Computed values

According to DFT (r2SCAN), Si on Ga's site with added H near the interface of Al2O3 on cation-terminated In0.5Ga0.5As(001) (3.7 Å into the In0.5Ga0.5As from interface 1, the upper cation-terminated (001) face of In0.5Ga0.5As against Al2O3) (remark: one site in one model; the passivant doesn't stay bonded at the defect; this method missed its lab check) has a r(As-H) at charge +2 of 1.510 angstrom, a harmonic ν(As-H) at charge state +2 of 2192 cm⁻¹, an anharmonic ν(As-H), q = +2 of 2109 cm⁻¹, a harmonic As-D bond-stretching wavenumber, charge state q = +2 of 1561 cm⁻¹ and an As-D stretch frequency including anharmonicity, defect charge +2 of 1519 cm⁻¹.